r2SCAN+rVV10 gives the reaction O-MoCl4* + MeOH → O-MoCl3(OMe)* + HCl (co-reactant's ligand exchange; following O-H* + MoCl5 → O-MoCl4* + HCl; the grafted Mo is bonded to one O of the surface) on hydroxylated α-cristobalite SiO2(101) with 4.9 single silanols per nm² (1.63 nm² cell) (remark: not checked against measurements) an energy of adsorption before reaction, with negative values for bound states of -1.21 eV, an energy of reaction between isolated reactants and isolated products of 0.10 eV, a reaction energy from separated reactants to separated products, best site found of -0.53 eV, an energy of the adsorbed products relative to the separated reactants, before desorption of -0.54 eV and a desorption energy of the volatile product of 0.64 eV. rev-vdW-DF2//r2SCAN+rVV10 predicts that the ligand transfer F* + HCl → Cl* + HF, which hands Cl to a top Zn atom (originally bonded to 4 F and 1 O) on fluorinated wurtzite ZnO(10-10) with 11.9 F/nm² (1.34 nm² cell) (remark: not checked against measurements; the surface is metastable, as it has a lower form) has an energy of adsorption before the reaction step (negative if bound) of -0.27 eV, an E_rxn, isolated reactants to isolated products of -0.53 eV and a ΔE from separated reactants to adsorbed products, prior to desorption of -0.40 eV. rev-vdW-DF2//r2SCAN+rVV10 gives the etch step (*Ge)(*Si)SiCl2 + HCl(g) → (*Si)SiCl3 + *GeH (HCl breaking the Si-Ge back bond; once the site has reacted with 1 HCl) on Si0.5Ge0.5(100)-(2×1), with one Cl on each dimer atom (1.22 nm² cell) (remark: not checked against measurements; includes the strain of a crowded layer; one random arrangement of the alloy) an energy of adsorption before the reaction step (negative if bound) of -0.16 eV and an energy change of reaction from isolated reactants to product, best site found of -0.23 eV. r2SCAN+rVV10 predicts that the reaction Ga(CH3)3(g) → Ga(CH3)2* + CH3* (dissociative adsorption; Ga(CH3)2 goes to the P atom and CH3 to the In atom) at the two atoms of one dimer (bare In and bare P) on pristine mixed-dimer-terminated InP(001)-2×4 (2.77 nm² cell) (remark: not checked against measurements) has an energy of adsorption before reaction, with negative values for bound states of -0.86 eV and a product energy referenced to the separated reactants of -1.16 eV.